Computed values

- ordered Cd0.4Zn0.6S0.6Se0.4 (R3m): PBE+D3 direction-averaged hole mass mh (harmonic mean) 0.355 mₑ
- PZO (Pm-3m), keeping the PbTiO3 lattice: r²SCAN direction-averaged hole mass mh (harmonic mean) 0.405 mₑ
- 15R-silicon carbide, [0001] axis strained uniaxially by +1%: PBEsol direction-averaged hole mass mh (harmonic mean) 0.694 mₑ, ΔE vs. the undeformed cell 1.720 meV/atom, uniaxial stress σ (positive in tension) 5.316 GPa; vs experiment: unstrained SiC (6H, P63mc): hole mass = 1 m_e (single overall value)
- ordered CdS0.25Se0.5Te0.25 (Pmm2): PW91 direction-averaged hole mass mh (harmonic mean) 0.160 mₑ
- HT-clinoenstatite magnesium metasilicate: LAK direction-averaged hole mass mh (harmonic mean) 3.485 mₑ
- ScN (P63/mmc), -0.75% biaxial strain in the (0001) plane: PBE direction-averaged hole mass mh (harmonic mean) 0.337 mₑ, ΔE vs. the undeformed cell 1.732 meV/atom, mean in-plane normal stress in the tension-positive convention -2.588 GPa
- silicon dioxide (C2/c): r²SCAN (remark: doubtful) direction-averaged hole mass mh (harmonic mean) 2.766 mₑ
- ordered TiNCl0.5Br0.5 (Pmm2): PBE (remark: doubtful) direction-averaged hole mass mh (harmonic mean) 0.305 mₑ
- ordered Ge0.5Si0.5O2 (C2), [100] axis strained uniaxially by +2.4%: optB88-vdW (remark: doubtful) direction-averaged hole mass mh (harmonic mean) 1.971 mₑ
- SnMgSeTe (P3m1), keeping the PbMgSeTe lattice: GLLB-SC direction-averaged hole mass mh (harmonic mean) 0.494 mₑ
- GeSi5 (Pmma), [010] axis strained uniaxially by -2.4%: PBE direction-averaged hole mass mh (harmonic mean) 0.200 mₑ, ΔE vs. the undeformed cell 5.942 meV/atom, uniaxial stress σ (positive in tension) -3.856 GPa
- Sc2In3GaN6 (Cm), +2.4% biaxial (001) strain at constant perpendicular cell length: PBEsol direction-averaged hole mass mh (harmonic mean) 0.686 mₑ, mean in-plane normal stress in the tension-positive convention 9.511 GPa
- ordered MoS1.5Se0.5, two-dimensional structure, both in-plane lattice constants changed by +2%: GFN1-xTB (tight binding) direction-averaged hole mass mh (harmonic mean) 1.148 mₑ, ΔE vs. the undeformed cell 7.950 meV/atom, average in-plane stress σ2D (+ tensile, − compressive) 1.955 N/m
- cubic SZO: revTPSS (remark: doubtful) direction-averaged hole mass mh (harmonic mean) 1.232 mₑ
- BaSrTi2O6 (Pm), +1.6% biaxial strain in the (100) plane: PBEsol (remark: doubtful) direction-averaged hole mass mh (harmonic mean) 1.181 mₑ
- Na2MgSe2 (Ibam), [001] axis strained uniaxially by -1.2%: LAK (remark: doubtful) direction-averaged hole mass mh (harmonic mean) 1.206 mₑ